orthorhombic SrPdTl2 (Cmcm, orthorhombic), r2SCAN cell and atomic positions, with b > c > a | r2SCAN + SOC + Boltzmann transport with a constant relaxation time (remark: the same calculation in r2SCAN missed its lab check on Hall coefficients for a constant mean free path; a component's sign depends on the scattering that is assumed) | ordinary RH (B ∥ a, B → 0, 295 K) -2.63 ×10⁻¹⁰ m³/C | 295 K ordinary Hall coeff. (low field, B along b, − for electrons, + for holes) 4.36 ×10⁻¹⁰ m³/C | low-field ordinary Hall coefficient RH at 295 K for B ∥ c 0.531 ×10⁻¹⁰ m³/C | ordinary Hall coefficient R0 in the weak-field limit at 295 K, averaged over directions (negative for electron-like carriers) 0.755 ×10⁻¹⁰ m³/C
reaction Al(CH3CH(CH2)CH3)2(CH3O)* → Al(CH3CH(CH2)CH3)2* + CH3O* on Al-terminated Al3Ta(110) | optB88-vdW//rev-vdW-DF2 (remark: the same calculation in rev-vdW-DF2 missed its lab check; a bond is so stretched that an adsorbate may be little more than its pieces) | Ea from the adsorbed reactant 0.84 eV
HfO2(-111) (monoclinic phase, bare surface), reaction Hf* + 4 Hacac(g) → Hf vacancy holding 4 H + Hf(acac)4(g) at a top Hf atom (originally bonded to 6 O), 1.31 nm^2 surface supercell | HSE06-D3(BJ)//r2SCAN+rVV10 (remark: r2SCAN+rVV10 missed its lab check on which materials etch) | overall ΔE per removed atom -2.04 eV
beta-Ga2O3 (C2/m), interstitial Li, charge +1, no free-carrier scattering, 1e20 defects/cm³ | PBEsol (partly with r2SCAN force constants) + T-matrix and Boltzmann transport (remark: the same calculation in r2SCAN missed its lab check on dopants that give free carriers; the defect's scattering is probably a little low) | average phonon-defect scattering rate at 1.5 THz 1.8 ns⁻¹ | average phonon-defect scattering rate at 2 THz 18 ns⁻¹ | average phonon-defect scattering rate at 3 THz 32 ns⁻¹ | average phonon-defect scattering rate at 4 THz 62 ns⁻¹ | average phonon-defect scattering rate at 6 THz 70 ns⁻¹
amorphous InGaZnO4 quenched at 3 K/ps, In atom (neighbours O at 2.11, 2.12, 2.14, 2.19, 2.23 and 2.52 Å; nearest metal Zn at 3.21 Å; 2.56 Å from the defect) at interstitial H (charge 0; as H on metal; nearest metals Zn at 1.8 Å, Zn at 2.1 Å, In at 2.6 Å, Zn at 2.8 Å and In at 3.1 Å) | HSE06 on r2SCAN geometries (remark: a learned potential made the glass; the structure isn't a minimum in HSE06; this method's Ga and In couplings were 30 to 70% too small in two measured radicals; the isotropic part lacks core polarization; this form is never the stable one in HSE06) | A_iso(¹¹⁵In) -78.7 MHz | weakest principal hyperfine coupling to the indium-115 nucleus -76.7 MHz | ¹¹⁵In hyperfine interaction along the principal axis of second-strongest coupling -78.2 MHz | principal ¹¹⁵In hyperfine coupling constant of greatest magnitude -81.3 MHz
an extra Li atom in hydrogenated amorphous carbon (a-C:H) with 36% H, charge +1, Fermi level at mid-gap, mean over cells' lowest sites | r2SCAN+rVV10 on r2SCAN geometries (remark: not checked against measurements; the glass is a bond-switching model) | E_sol vs. bulk Li -0.08 eV | solution energy referenced to the isolated Li atom -1.70 eV
borophosphosilicate glass (BPSG) with 3 B and 2 P atoms per 14 Si atoms (Si28B6P4O75 cell), one N2 molecule, site of lowest insertion energy in one supercell, nearest atom of the unperturbed glass 3.05 Å from its center, tightest contact N–O 2.91 Å, thermal motion neglected | r2SCAN+rVV10 (remark: the glass is a bond-switching model) | QTAIM charge of the molecule -0.01 e | intramolecular bond length 1.112 angstrom | maximum atomic displacement of the glass 0.06 angstrom | strain energy stored in the glass 0.01 eV
bare Mo(110) slab, Si atom (bonded to 3 H and N, and to 2 Mo of the surface) of intact adsorbed trisilylamine, surface coverage 0.89 nm⁻² | r2SCAN on r2SCAN+rVV10 geometries (remark: partly dissociated, with a bond stretched by over 18%; at best metastable, as a reacted form is lower) | ground-state Bader charge of Si 1.98 e | Bader charge of Si with the core hole (hole charge included) 1.05 e | gain in QTAIM electron population of the adsorbate due to the core hole (exaggerates the charge transfer) 1.02